DFT results

With DFT-r2SCAN, we obtain for hexagonal NiPdP (space group P-62m) an optical dielectric constant (real part, 633 nm) of 0.21.

With DFT-r2SCAN, we obtain for hexagonal CeMgPd (space group P-62m) an optical dielectric constant (real part, 633 nm) of -8.0 and an imaginary part of the dielectric function at 633 nm of 14.

With DFT-r2SCAN, we obtain for rhombohedral U2Ru3Be (space group R-3m) an optical dielectric constant (real part, 633 nm) of -0.98.

With DFT-r2SCAN, we obtain for tetragonal EuPtGe3 (space group I4mm) an optical dielectric constant (real part, 633 nm) of 0.50.

Calculations on rhombohedral Fe4CoGe2 (space group R-3m) with DFT-r2SCAN yield an optical dielectric constant (real part, 633 nm) of -1.3.

Calculations on eta-Fe5Si3 with DFT-r2SCAN yield an optical dielectric constant (real part, 633 nm) of 4.3.

With DFT-r2SCAN, we obtain for orthorhombic CeCu2Al5 (space group Immm) an optical dielectric constant (real part, 633 nm) of 2.9 and an imaginary part of the dielectric function at 633 nm of 33.

Calculations on NbRhPt4 (space group Cmmm) with DFT-r2SCAN yield an optical dielectric constant (real part, 633 nm) of -0.96.

Calculations on tetragonal Mn3P (space group I-4) with DFT-r2SCAN yield an optical dielectric constant (real part, 633 nm) of 0.68.

With r²SCAN+rVV10, we obtain for trigonal CePuPBr2 (space group P3m1) an optical dielectric constant (real part, 633 nm) of 3.8 and an imaginary part of the dielectric function at 633 nm of 2.3.

Calculations on TbRh4B4 (space group P42/nmc) with DFT-r2SCAN yield an optical dielectric constant (real part, 633 nm) of -0.15.